HISS gives NiFe (P42/mmc) (started as Pmmm) (remark: doubtful: it includes the strain energy of another functional's geometry) an E − E(P42/mmc) of -0.10 meV per atom.